Computed values

Within DFT (LDA), a vacancy-ordered double perovskite Cs₂SnBr₆(111) slab [Fm3̄m] (film 6.2 angstroms in thickness) is found to have an ionization potential (IP) of 6.5 eV.
the yttrium manganese iron germanide YMnFeGe₂ [F222] was studied in DFT (r2SCAN), where its density of states within about 0.4 eV of the Fermi energy equals 0.599 states/eV per atom, its spin polarization ratio near the Fermi energy equals 14.08 % and its highest spin moment of any atom equals 2.880 μ_B.
Within DFT-PBEsol, the point defect Vac_In× (site 2 of 4) in In₄NAs₃ [P2₁] (32-atom supercell) (remark: doubtful: the result may have an error that comes from the set-up or the analysis) is found to have a mean outward NN displacement Δr around the defect of 0.508 Å.
Within DFT (r2SCAN), an intermetallic WAg(010) slab [Cmme] (film 8.9 angstroms in thickness) is found to have a density of states within about 0.2 eV of the Fermi energy of 0.469 states/eV per atom.
The point defect Nb_Mo (site 2 of 2) in molybdenum aluminum carbide Mo₂AlC [R3m] (on 1 of 14 sublattice sites) was studied in DFT (r2SCAN), where its lattice constant a equals 3.016 Å, its cell parameter along the c axis equals 20.28 Å, its average nearest-neighbor distance at the 3-coordinate dopant site equals 2.149 Å and its atomic volume change ΔΩ/Ω_0 equals 0.690 %.
intermetallic La₃NiIn₅ [P31m] was studied in TASK, where its density of states within about 0.4 eV of the Fermi energy equals 0.402 states/eV per atom.
Within MS1, a slab model of the (112̄0) surface of strontium platinum arsenide SrPtAs (~11 Å thick, indexed on the ordered crystal's axes) is found to have a work function Φ of 3.7 eV.
The (100) surface of Cd4SSe2Te [I-42m] (6.1 Å film) was studied in hybrid DFT (HSE06), where its conduction band minimum below the vacuum level equals 3.5 eV.
Experiment gives MoO2 (P21/c) a formation enthalpy of -588.9 kJ/mol (298 K). MoO2 [Fm-3m] was studied in hybrid DFT (HSE06), where its formation energy per atom equals -1.8 eV atom⁻¹.
the titanium manganese selenide Ti₄MnSe₈ [F4̄3m] was studied in DFT-PBEsol, where its B_0 equals 54 GPa.
The point defect Hg_Zn in silver zinc iodide Ag₂ZnI₄ [Pmn2₁] (on 1 of 4 sublattice sites) was studied in PET-OMat-S (machine-learned potential), where its substitution energy equals 0.9 eV.
The (100) surface of Rb2TiCl4Br2 [I4/mmm] (3.6 Å film) was studied in r²SCAN+D3(BJ)-ATM, where its surface energy equals 0.2 J/m2.
CaGa2B2O7 [R-3c] was studied in BEEF-vdW, where its effective mass of electrons equals 0.59 m_0.
Within DFT-PBEsol, the (001) face of uranium rhodium carbide U₂RhC₂ [I4/mmm] (film 12.3 angstroms in thickness) is found to have a density of states within about 0.2 eV of the Fermi energy of 1.652 states/eV per atom, a spin polarization ratio near the Fermi energy of 59.04 % and a highest spin moment of any atom of 0.986 μ_B.
an intermetallic Mo₂Ru₃Ni(112̄0) slab [P3m1] (film 5.4 angstroms in thickness) was studied in DFT-PBEsol, where its density of states within about 0.2 eV of the Fermi energy equals 1.253 states/eV per atom.
Within DFT (r2SCAN), the point defect Vac_O× (site 5 of 5) in copper oxide Cu₈O₇ [I4̄m2] (30-atom supercell) is found to have a density of states within about 0.4 eV of the Fermi energy of 0.272 states/eV per atom, a spin polarization ratio near the Fermi energy of -21.71 %, a net μ_spin per cell of 9.918 μ_B and a highest spin moment of any atom of 0.659 μ_B.
Within HSE03, Hf2Nb7C6 [P1] is found to have a computed bandgap energy of 0.0 eV.
A vanadium dopant on a Ti site in δ′-Ti₂N (doped with 12.5% vanadium) was studied in DFT-PBEsol, where its density of states within about 0.4 eV of the Fermi energy equals 0.522 states/eV per atom.
Within rVV10, the point defect Va_Ta× in tantalum tungsten vanadium sulfide Ta₂WVS₈ [Imm2] (24-atom supercell) is found to have a density of states within about 0.4 eV of the Fermi energy of 0.535 states/eV per atom.
an intermetallic ZrBi(001) slab [P2₁3] (film 11.5 angstroms in thickness) was studied in TASK, where its work function Φ equals 3.6 eV.
Experiment gives undoped AlN (zincblende, F-43m) a band gap of 5.34 eV. The point defect Co_Al in aluminum nitride AlN [F4̄3m] (doped with 12.5% cobalt) was studied in BLYP, where its computed largest E_g near the Fermi energy equals 1.554 eV and its computed HOMO-LUMO gap equals 0.000 eV.
Within SevenNet-l3i5 (machine-learned potential), the hafnium gold tin nitride Hf₄AuSnN₂ [P6̄m2] is found to have a single-crystal elastic constant C44 of 56.84 GPa, a Poisson's ratio ν_H in the Hill approximation of 0.353, an aggregate compressional wave velocity V_P of 4.161 km s⁻¹, an isotropic aggregate V_S of 1.985 km s⁻¹ and a Debye temperature from elastic wave velocities of 260.7 K.
Within r²SCAN+D3(BJ), a sheet of BiTeSe4 [P2/m] (2 layers) is found to have a work function Φ of 5.8 eV.
Within DFT (r2SCAN), a slab model of the (001) surface of intermetallic SrNi₂In₂ (film thickness ~10 Å, plane indexed on the ordered lattice, Al replacing the outermost In atoms) is found to have a density of states within about 0.2 eV of the Fermi energy of 0.705 states/eV per atom.